Within PBEsol ΔSCF on HSE06 geometries, a C atom (bonded to 4 Si at 1.88 to 1.98 Å; 2.0 Å from the defect's centre; 1.3 Å into the 4H-SiC from the interface at the Si face (0001) of 4H-SiC) at a Si dangling bond (backed by three C) (charge -1; 0.5 Å into the 4H-SiC from the interface at the Si face (0001) of 4H-SiC) in a stack of SiO₂/4H-SiC stack with (0001) and (000-1) interfaces (model 2) (remark: atoms' shifts narrowly missed their lab check; one small model of the interface) is found to have a core-level C 1s binding-energy shift (relative to the same atom without the defect) of -0.75 eV, an initial-state part of the C 1s shift (relative to the same atom without the defect) of -0.61 eV and a final-state (screening) part of the C 1s shift (relative to the same atom without the defect) of -0.14 eV.
Within r²SCAN ΔSCF on r²SCAN+rVV10 geometries, a C atom (bonded to H and 2 N; C-N 1.34 Å) of intact adsorbed 1,2,4-triazole on half-monolayer (2×1) phase of O in triply coordinated sites on Mo(110) (θ = 0.89 nm⁻²) (remark: not checked against measurements) is found to have a core-level C 1s binding-energy shift (relative to C bonded to H and 2 N in gaseous triazole, 1.32 and 1.36 Å from its heavy neighbours, after adding the adsorbate-free surface's work function) of -1.21 eV, an initial-state part of the C 1s shift (relative to C bonded to H and 2 N in gaseous triazole, 1.32 and 1.36 Å from its heavy neighbours, after adding the adsorbate-free surface's work function) of 1.77 eV and a final-state (screening) part of the C 1s shift (relative to C bonded to H and 2 N in gaseous triazole, 1.32 and 1.36 Å from its heavy neighbours, after adding the adsorbate-free surface's work function) of -2.98 eV.
Within r²SCAN ΔSCF on r²SCAN+rVV10 geometries, a C atom (bonded to H, 2 C and Y; one of 15 alike) of intact adsorbed YCp3 on OH-terminated α-cristobalite SiO₂(101) bearing 4.9 single Si–OH groups per square nanometer (θ = 0.61 nm⁻²) (remark: not checked against measurements) is found to have a core-level C 1s binding-energy shift (relative to C bonded to H, 2 C and Y in gaseous YCp3) of -0.52 eV, an initial-state part of the C 1s shift (relative to C bonded to H, 2 C and Y in gaseous YCp3) of 0.02 eV and a final-state (screening) part of the C 1s shift (relative to C bonded to H, 2 C and Y in gaseous YCp3) of -0.54 eV.
A C atom (bonded to 3 H and Hf) of intact adsorbed HfCp2Me2 on Ru(0001), with a quarter layer of O in hcp hollows (2×2) (coverage 0.99 per nm²) was studied in PBEsol ΔSCF on r²SCAN+rVV10 geometries (remark: not checked against measurements; at best metastable, as a reacted form is lower; the hole is probably overscreened in this small cell), where its core-level C 1s binding-energy shift (relative to C bonded to 3 H and Hf in gaseous HfCp2Me2, after adding the adsorbate-free surface's work function) equals 0.43 eV.
Within PBEsol ΔSCF on r²SCAN+rVV10 geometries, a C atom (bonded to H, O and 2 C) of intact adsorbed AlMe2(OiPr) on hydroxylated m-HfO₂(1̄11) with terminal and bridging OH coverages of 2.3 and 2.3 nm⁻² (θ = 0.76 nm⁻²) (remark: not checked against measurements) is found to have a core-level C 1s binding-energy shift (relative to C bonded to H, O and 2 C in gaseous AlMe2(OiPr)) of -0.88 eV.
A C atom (bonded to 3 H and O) of intact adsorbed MeOH on amorphous Al2O3 with 7.2 OH per nm² (coverage 0.90 per nm²) was studied in PBEsol ΔSCF on r²SCAN+rVV10 geometries (remark: not checked against measurements; one small patch, and a learned potential made the glass; the surface is metastable, as it has a lower form), where its core-level C 1s binding-energy shift (relative to C bonded to 3 H and O in gaseous MeOH) equals -0.10 eV.
Within PBEsol ΔSCF on r²SCAN+rVV10 geometries, a C atom (bonded to O and 2 C, and to O of the surface) of intact adsorbed hexafluoroacetylacetone (enol) on OH-terminated m-ZrO₂(1̄11) (4.5 bridging OH nm⁻²) (θ = 0.75 nm⁻²) (remark: not checked against measurements; at best metastable, as a reacted form is lower; a bond of the surface opens) is found to have a core-level C 1s binding-energy shift (relative to C bonded to O and 2 C in gaseous Hhfac, 1.31, 1.36 and 1.52 Å from its heavy neighbours) of -0.90 eV.
Within HSE06 ΔSCF on r²SCAN+rVV10 geometries, a C atom (in C9H24HfN3; bonded to 3 H, N and Hf) of the adsorbed product of the step Hf(NEtMe)4 → Hf(NEtMe)3* + NEtMe* on bare β-Si3N4(0001) (coverage 0.67 per nm²) (remark: not checked against measurements; the surface is metastable, as it has a lower form; the product may have lower forms) is found to have a core-level C 1s binding-energy shift (relative to C bonded to 3 H and N in gaseous Hf(NEtMe)4) of 2.00 eV.
Within r²SCAN ΔSCF on r²SCAN+rVV10 geometries, a C atom (in C8H10O2Ru; bonded to 3 C and Ru; one of 2 alike) of reacted tricarbonyl(2,3-dimethylbutadiene)ruthenium (split into C8H10O2Ru (on W) and CO (on W)) on uncovered (110) face of tungsten (θ = 0.88 nm⁻²) (remark: not checked against measurements; other products may be lower; a charge-transfer final state, so the main line may lie higher) is found to have a core-level C 1s binding-energy shift (relative to C bonded to 3 C and Ru in gaseous Ru(dmbd)(CO)3, after adding the adsorbate-free surface's work function) of -1.34 eV and a final-state (screening) part of the C 1s shift (relative to C bonded to 3 C and Ru in gaseous Ru(dmbd)(CO)3, after adding the adsorbate-free surface's work function) of -1.92 eV.
Within r²SCAN ΔSCF on r²SCAN+rVV10 geometries, a C atom (in CH3; bonded to 3 H, and to 2 Rh of the surface) of reacted SiMe3Cl (split into C2H6Si (on Rh), CH3 (on Rh) and Cl (on Rh)) on uncovered (111) face of rhodium (θ = 1.01 nm⁻²) (remark: not checked against measurements; other products may be lower) is found to have a core-level C 1s binding-energy shift (relative to C bonded to 3 H and Si in gaseous SiMe3Cl, after adding the adsorbate-free surface's work function) of -1.16 eV, an initial-state part of the C 1s shift (relative to C bonded to 3 H and Si in gaseous SiMe3Cl, after adding the adsorbate-free surface's work function) of 2.19 eV and a final-state (screening) part of the C 1s shift (relative to C bonded to 3 H and Si in gaseous SiMe3Cl, after adding the adsorbate-free surface's work function) of -3.35 eV.
Within HSE06 ΔSCF on r²SCAN+rVV10 geometries, a C atom (in C4H10AlO; bonded to 3 H and C; one of 2 alike) of reacted AlMe2(OiPr) (split into C4H10AlClO (with Cl from the slab, with no bond to the surface) and CH3 (on Si)) on chlorine-passivated Si(100)-2×1 surface with a single Cl on every dimer atom (θ = 0.85 nm⁻²) (remark: not checked against measurements; other products may be lower) is found to have a core-level C 1s binding-energy shift (relative to C bonded to 3 H and C in gaseous AlMe2(OiPr)) of -0.84 eV.
A C atom (bonded to 2 H, C and Al; C-C 1.54 Å, C-Al 1.95 Å) of intact adsorbed AlEt3 on bare amorphous InGaZnO4 (coverage 0.86 per nm²) was studied in PBEsol ΔSCF on r²SCAN+rVV10 geometries (remark: not checked against measurements; one small patch, and a learned potential made the glass; at best metastable, as a reacted form is lower), where its core-level C 1s binding-energy shift (relative to C bonded to 2 H, C and Al in gaseous AlEt3) equals -0.55 eV.